Crystal & Symmetry & Functional & Remark & E$_f$ [eV atom⁻¹] \\
\hline
orthorhombic PRhTi & No. 62 & DFT-LDA & doubtful: it includes the strain energy of another functional's geometry & -1.27 \\